{"formula": "the reaction CH3CH2OH* → CH2CH2OH* + H* on Mo(110) precovered with 5.3 I per nm²", "case": "1.12 nm² cell", "xc": "r2SCAN+rVV10//rev-vdW-DF2", "remark": "the same calculation in rev-vdW-DF2 missed its lab check on clean surfaces' barriers; the layer rearranges into a higher form than its reference, and a lower one may exist; the barrier may be too high, as the path starts above the reactants' lowest state", "activation energy from the adsorbed reactant [eV]": 1.21}
{"formula": "the reaction SiBrI3* → SiI3* + Br* on Si-terminated ZrSi2(021) (axes c < a < b)", "xc": "optB88-vdW//rev-vdW-DF2", "remark": "the same calculation in rev-vdW-DF2 missed its lab check; an adsorbed state has a lower form, perhaps behind a barrier; the surface itself rearranges; only an estimate, as no saddle converged", "activation energy from the adsorbed reactant [eV]": 0.14}
{"formula": "the reaction AlCl3* → AlCl2* + Cl* on Al/Ni-terminated NiAl(110) precovered with 3.7 (Cp) per nm²", "case": "1.64 nm² cell", "xc": "RPBE//rev-vdW-DF2", "remark": "an adsorbed state may be short-lived; the saddle has no imaginary mode on a rigid slab", "activation energy from the adsorbed reactant [eV]": 2.03}
{"formula": "reaction Ni(CH3C(CH2)CH3)Cl* → NiCl* + CH3C(CH2)CH3* on Al-terminated Ni2Al3(10-11)", "xc": "RPBE//rev-vdW-DF2", "activation energy from the adsorbed reactant [eV]": 0.52}
{"formula": "CH3OH* → CH3O* + H* on acac-precovered Ru(10-15) (1.8 acac/nm²)", "case": "1.69 nm² cell, acac: acetylacetonate", "xc": "rev-vdW-DF2", "remark": "this method missed its lab check on clean surfaces' barriers; the barrier may be too high, as the path starts above the reactants' lowest state", "activation energy from the adsorbed reactant [eV]": 1.24, "transition-state energy relative to the separately adsorbed products [eV]": 1.82}
{"formula": "decomposition of surface-bound Si3H8 to surface-bound SiH3SiHSiH3 and H on Si-terminated IrSi(011) (b < a < c) bearing an Si precoverage of 7.6 per nm²", "case": "1.57 nm² cell", "xc": "RPBE//rev-vdW-DF2", "remark": "the reactant is unbound in this method, so this means little", "activation energy from the adsorbed reactant [eV]": 0.21}
{"formula": "the reaction CH2CHCHCH2* → CH2CHCHCH* + H* on Si-terminated hexagonal MoSi2(10-11)", "xc": "optB88-vdW//rev-vdW-DF2", "remark": "the same calculation in rev-vdW-DF2 missed its lab check", "activation energy from the adsorbed reactant [eV]": 0.84, "transition-state energy referenced to the vapour-phase reactant [eV]": -0.70}
{"formula": "reaction Al(CH3CH(CH2)CH3)2(acac)* → Al(CH3CH(CH2)CH3)2* + acac* on Al/Cu-terminated η2-CuAl(001) (axes b < c < a)", "case": "acac: acetylacetonate", "xc": "optB88-vdW//rev-vdW-DF2", "remark": "the same calculation in rev-vdW-DF2 missed its lab check; only an estimate, as no saddle converged", "activation energy from the adsorbed reactant [eV]": 1.63, "transition-state energy referenced to the vapour-phase reactant [eV]": -1.11}
{"formula": "reaction Hf(N(CH3)2)3(NH2)(Cp)* → Hf(HN(CH3)2)(N(CH3)2)2Cp(NH)* on Hf/N-terminated HfN(100)", "xc": "RPBE//rev-vdW-DF2", "remark": "a much lower path may exist", "activation energy from the adsorbed reactant [eV]": 1.04}
{"formula": "dissociation of TiCl4* into TiCl3* and Cl* on the Si-terminated C54 TiSi2(111) surface precovered with 5.9 I atoms/nm²", "case": "1.36 nm² cell", "xc": "RPBE//rev-vdW-DF2", "remark": "the layer has a lower arrangement that the search missed; only an estimate, as no saddle converged; the reactant is unbound in this method, so this means little", "activation energy from the adsorbed reactant [eV]": 0.66}
{"formula": "reaction NiCp(NO)* → Ni(NO)* + (Cp)* on Si-terminated NiSi2(111) precovered with 15.6 Ni per nm²", "case": "1.15 nm² cell", "xc": "r2SCAN+rVV10//rev-vdW-DF2", "remark": "the same calculation in rev-vdW-DF2 missed its lab check on clean surfaces' barriers; the surface itself rearranges", "activation energy from the adsorbed reactant [eV]": 0.54, "transition-state energy referenced to the vapour-phase reactant [eV]": -2.48}
{"formula": "the reaction Ti(CH2)(CH3)Cp2* → Ti(CH3)Cp2* + CH2* on N/Ti-terminated TiN(100)", "xc": "r2SCAN+rVV10//rev-vdW-DF2", "remark": "the same calculation in rev-vdW-DF2 missed its lab check; the barrier may be too low, as DFT didn't follow the whole path", "activation energy from the adsorbed reactant [eV]": 1.20}